Calculated properties

the Ni(Me-amd)2 + SiH(CH3)3 thermal ALD process for Ni on Ni(111) (doses: 10 Pa for 2 s then 100 Pa for 10 s, with 5 s purges, Me-amd: N,N'-dimethylacetamidinate) was studied in a mean-field microkinetic model on rev-vdW-DF2 (worse than guessing on published processes) (remark: this model missed its lab check; the model has no sink for the precursor's carbon, so any that stays limits growth; no growth of Ni, with solid C favoured; that may be false, as this functional puts deposition too far uphill), where its net Ni deposition per ALD cycle at 100 °C equals 0.00 atoms/nm², its net Ni deposition per ALD cycle at 200 °C equals 0.00 atoms/nm², its net Ni deposition per ALD cycle at 300 °C equals 0.00 atoms/nm² and its net Ni deposition per ALD cycle at 400 °C equals 0.00 atoms/nm².